Computed values

[GGA-PBE] tungsten titanium oxide (WTiO4) (I-4m2, tetragonal), (100) slab, 5.9 Å slab: avg. NN distance r_NN = 1.871 Å, slab thickness between the outermost nuclei = 5.938 Å, shortest interatomic distance d_min = 1.708 Å
[GGA-PBEsol] monoclinic niobium(IV) telluride (010) surface (C2/m, monoclinic), 3.6 Å slab: avg. NN distance r_NN = 2.671 Å, slab thickness between the outermost nuclei = 2.743 Å, shortest interatomic distance d_min = 2.671 Å
[GGA-PBEsol] lanthanum yttrium silicide (LaYSi) (I4/mmm, tetragonal), (100) slab, 4.4 Å slab: avg. NN distance r_NN = 2.897 Å, slab thickness between the outermost nuclei = 3.534 Å, shortest interatomic distance d_min = 2.807 Å
[PBE+D3(BJ)] SnHgSeTe (R3m, rhombohedral), 2D slab, N = 4 layers: avg. NN distance r_NN = 2.786 Å, distance between the outermost atomic planes = 29.09 Å, average spacing between neighboring layers = 7.975 Å
[GGA-PBE] Ti (titanium), (0001) thin film, approx. thickness 9 Å, Ta instead of the outermost Ti: avg. NN distance r_NN = 2.875 Å, distance between the outermost atomic planes = 7.022 Å, minimum distance d_min from a substitution site to any atom in the rest of the slab = 2.875 Å
[GGA-PBE] B2 RuAl (Pm-3m), (110) surface, 8.5 Å film: avg. NN distance r_NN = 2.588 Å, slab thickness between the outermost nuclei = 6.332 Å, shortest interatomic distance d_min = 2.584 Å
[GGA-PBEsol] GaAl4P3Sb2 (11-20) surface (R3m, rhombohedral), 4.1 Å slab: avg. NN distance r_NN = 2.395 Å, slab thickness between the outermost nuclei = 3.083 Å, shortest interatomic distance d_min = 2.287 Å
[GGA-PBE] chalcopyrite copper aluminum telluride (110) surface, 10.8 Å slab: avg. NN distance r_NN = 2.583 Å, slab thickness between the outermost nuclei = 9.427 Å, shortest interatomic distance d_min = 2.522 Å
[GGA-PBE] gallium aluminum tungsten oxide (GaAlWO6) (P-42_1m, tetragonal), (100) slab, 9.2 Å slab: avg. NN distance r_NN = 1.862 Å, slab thickness between the outermost nuclei = 8.979 Å, shortest interatomic distance d_min = 1.787 Å
[GGA-PBE] NaLaOSe (11-20) surface (R3m, rhombohedral), 10.0 Å slab: avg. NN distance r_NN = 2.460 Å, slab thickness between the outermost nuclei = 9.219 Å, shortest interatomic distance d_min = 2.148 Å
[PBE+D3(BJ)] Mo4SSeTe6 (Pm), sheet, 2 layers: avg. NN distance r_NN = 2.622 Å, distance between the outermost atomic planes = 23.45 Å, average spacing between neighboring layers = 13.11 Å
[GGA-PBEsol] In3Ga2P3As2 (11-20) surface (R3m, rhombohedral), 4.1 Å slab: avg. NN distance r_NN = 2.425 Å, slab thickness between the outermost nuclei = 2.879 Å, shortest interatomic distance d_min = 2.287 Å
[rev-vdW-DF2] BN (boron nitride) (P-6m2, hexagonal), 2D slab, N = 3 layers: avg. NN distance r_NN = 1.449 Å, distance between the outermost atomic planes = 6.544 Å, average spacing between neighboring layers = 3.272 Å
[r²SCAN] La-Au compound LaAu (Cmcm, orthorhombic), (010) slab, 22.7 Å slab: avg. NN distance r_NN = 3.146 Å, slab thickness between the outermost nuclei = 20.34 Å, shortest interatomic distance d_min = 3.088 Å
[GGA-PBEsol] CaMgO4 (P21/c), (001) surface, 7.7 Å film: avg. NN distance r_NN = 1.724 Å, slab thickness between the outermost nuclei = 6.216 Å, shortest interatomic distance d_min = 1.488 Å
[GGA-PBE] K3P (tripotassium phosphide) (P6_3/mmc, hexagonal), (0001) slab, 5.1 Å slab: avg. NN distance r_NN = 3.417 Å, slab thickness between the outermost nuclei = 3.533 Å, shortest interatomic distance d_min = 3.300 Å
[PBE+D3(BJ)] tantalum tin selenide (TaSnSe4) (P2/m, monoclinic), 2D slab, N = 2 layers: avg. NN distance r_NN = 2.611 Å, distance between the outermost atomic planes = 9.124 Å, average spacing between neighboring layers = 5.951 Å
[PBE+D3(BJ)] ReMoS2Se2 (C2/m, monoclinic), 2D slab, 1L: avg. NN distance r_NN = 2.431 Å, distance between the outermost atomic planes = 3.453 Å, lattice parameter a = 3.148 Å, unit cell dimension b = 5.574 Å
[r²SCAN] 3R-CuRhO2 (11-20) surface, 7.7 Å slab: avg. NN distance r_NN = 1.872 Å, slab thickness between the outermost nuclei = 6.041 Å, shortest interatomic distance d_min = 1.808 Å
[GGA-PBE] HfTiSi2C4 (11-20) surface (P3m1, trigonal), 6.5 Å slab: avg. NN distance r_NN = 1.894 Å, slab thickness between the outermost nuclei = 5.282 Å, shortest interatomic distance d_min = 1.789 Å
[GGA-PBEsol] ordered Hf0.5Ti0.5C (10-10) surface (R-3m, rhombohedral), 4.6 Å slab: avg. NN distance r_NN = 2.072 Å, slab thickness between the outermost nuclei = 3.724 Å, shortest interatomic distance d_min = 2.006 Å
[GGA-PBEsol] TiSi2, (001) film, about 8 Å thick, with Zr for the outermost Ti: avg. NN distance r_NN = 2.549 Å, distance between the outermost atomic planes = 6.846 Å, minimum distance d_min from a substitution site to any atom in the rest of the slab = 2.721 Å
[GGA-PBEsol] ordered Hf0.5Ti0.5Si (100) surface (Pmn2_1, orthorhombic), 7.4 Å slab: avg. NN distance r_NN = 2.483 Å, slab thickness between the outermost nuclei = 5.720 Å, shortest interatomic distance d_min = 2.378 Å
[GGA-PBEsol] GaNbO4 (gallium orthoniobate) (Cmmm, orthorhombic), (010) slab, 13.4 Å slab: avg. NN distance r_NN = 1.941 Å, slab thickness between the outermost nuclei = 12.73 Å, shortest interatomic distance d_min = 1.905 Å